Computed values

We ran DFT (PBEsol) on YTiHfIr2 (No. 119) and found that its elastic constant C33 is 232.0 GPa, its elastic constant C44 is 28.40 GPa, its Drude plasma energy (mean over directions) is 3.022 eV, its Drude plasma energy (in the basal plane) is 3.053 eV, its Drude plasma energy (along c) is 2.961 eV and its resistivity times mean free path, ρλ (mean over directions) is 15.77 10⁻¹⁶ Ω m².
When FrLiCuPo2 (I-4m2) is calculated with DFT (PBEsol), the elastic constant C33 is 31.22 GPa, the elastic constant C44 is 17.66 GPa, the Poisson's ratio (Hill average) is 0.315, the longitudinal speed of sound in a polycrystal is 2.192 km/s, the transverse speed of sound in a polycrystal is 1.139 km/s and the elastic Debye temperature is 120.8 K.
When PtPbSbO6 (P312) is calculated with hybrid DFT (HSE06), the elastic constant C33 is 122.6 GPa, the elastic constant C44 is 57.77 GPa, the Poisson's ratio (Hill average) is 0.288, the longitudinal speed of sound in a polycrystal is 4.830 km/s, the transverse speed of sound in a polycrystal is 2.634 km/s and the elastic Debye temperature is 370.2 K.
When RbHgBiF6 (No. 149) is calculated with DFT (PBEsol), the elastic constant C33 is 16.75 GPa, the elastic constant C44 is 9.24 GPa, the Poisson's ratio (Hill average) is 0.338, the longitudinal speed of sound in a polycrystal is 2.457 km/s, the transverse speed of sound in a polycrystal is 1.215 km/s and the elastic Debye temperature is 146.8 K.
When MoAu2Cu (P4/mmm) is calculated with DFT (PBEsol), the elastic constant C33 is 234.8 GPa, the elastic constant C44 is 99.57 GPa, the Poisson's ratio (Hill average) is 0.362, the longitudinal speed of sound in a polycrystal is 4.320 km/s, the transverse speed of sound in a polycrystal is 2.009 km/s and the elastic Debye temperature is 272.9 K.
We ran DFT (PBEsol) on Rb2NaTcO4 (No. 82) and found that its elastic constant C33 is 35.70 GPa, its elastic constant C44 is 15.47 GPa, its Poisson's ratio (Hill average) is 0.297, its longitudinal speed of sound in a polycrystal is 3.786 km/s, its transverse speed of sound in a polycrystal is 2.034 km/s and its elastic Debye temperature is 257.4 K.
When Y3PdZn2 (No. 123) is calculated with DFT (PBEsol), the elastic constant C33 is 109.0 GPa, the elastic constant C44 is 41.93 GPa, the Poisson's ratio (Hill average) is 0.289, the longitudinal speed of sound in a polycrystal is 4.405 km/s, the transverse speed of sound in a polycrystal is 2.398 km/s and the elastic Debye temperature is 286.9 K.
When TaTiMo4 (No. 164) is calculated with DFT (PBEsol), the elastic constant C33 is 280.6 GPa, the elastic constant C44 is 91.63 GPa, the Drude plasma energy (mean over directions) is 6.633 eV, the Drude plasma energy (in the basal plane) is 6.616 eV, the Drude plasma energy (along c) is 6.667 eV and the resistivity times mean free path, ρλ (mean over directions) is 7.240 10⁻¹⁶ Ω m².
We ran DFT (LDA) on Ag2TeI6 (No. 148) and found that its elastic constant C33 is 27.33 GPa, its elastic constant C44 is 9.61 GPa and its Poisson's ratio (Hill average) is 0.314.
We ran hybrid DFT (HSE06) on ordered Ba0.5Ca0.5AuAg (No. 164) and found that its elastic constant C33 is 56.28 GPa, its elastic constant C44 is 16.92 GPa, its Poisson's ratio (Hill average) is 0.326, its longitudinal speed of sound in a polycrystal is 2.926 km/s, its transverse speed of sound in a polycrystal is 1.487 km/s and its elastic Debye temperature is 166.5 K.
We ran DFT (PBEsol) on HfTi2GeC4 (No. 156) and found that its elastic constant C33 is 190.8 GPa, its elastic constant C44 is 52.59 GPa, its Poisson's ratio (Hill average) is 0.347, its longitudinal speed of sound in a polycrystal is 6.179 km/s, its transverse speed of sound in a polycrystal is 2.994 km/s and its elastic Debye temperature is 423.8 K.
When Cs2MgI4 (I4/mmm) is calculated with DFT (PBEsol), the elastic constant C33 is 26.14 GPa, the elastic constant C44 is 1.90 GPa, the Poisson's ratio (Hill average) is 0.337, the longitudinal speed of sound in a polycrystal is 2.169 km/s, the transverse speed of sound in a polycrystal is 1.075 km/s and the elastic Debye temperature is 101.2 K.